DFT results

Compound; Space group; System; Functional; Remark; Atomic volume [Å³/atom]
intermetallic Mg2AuAg; Fm-3m; starting from the I4/mmm structure; EAM (force field); -; 19
intermetallic Zr2In; P63/mmc; -; PET-OMAD-S (machine-learned potential); -; 22
intermetallic Mo3Rh2Cu3; Amm2; -; PET-MAD-S 1.6 (machine-learned potential); doubtful: it relaxed to a cell whose proportions differ from the given one's by over 8%; 14
hafnium zirconium carbide HfZr2C3; P3m1; -; HSE06; -; 16
hafnium germanide Hf2Ge; I4/mcm; -2% (001) biaxial strain; PBEsol; -; 18
ordered ZnGa0.5Al1.5O4; R-3m; +2.4% (0001) biaxial strain; PBEsol; -; 10
Al2Sn3SiO11; P1; -; rVV10; -; 15
LiInGe2O6; R3; -; PBEsol; -; 10